crystal & space group & case & theory & result \\
\hline
(1 0 1) tetragonal AgCu$_{4}$ surface & P4/mmm, no. 123 & 10.6 Å film & LDA & DOS near E$_{F}$ (about ±0.2 eV) 0.317 states/eV per atom \\
Mg2Zn4SeS4Te & Cm & - & PBEsol & formation enthalpy -0.87 eV atom⁻¹ \\
monoclinic Mg$_{2}$Zn$_{4}$S$_{3}$Se$_{3}$ & Pm, no. 6 & selenium-site bromine (BrSe) (site 3 of 3), 1 in 6 & HSE06 & theoretical maximum gap around the Fermi energy 2.813 eV; theoretical electronic gap between occupied and empty levels 0.000 eV \\
orthorhombic Na$_{2}$MgAlF$_{7}$ & Imma, no. 74 & fluorine-site sulfur (SF) (next to 1 Al), 1 in 28 & vdW-DF-cx & net spin magnetic moment per cell 1 μB; maximum site-projected spin moment 0.851 μB \\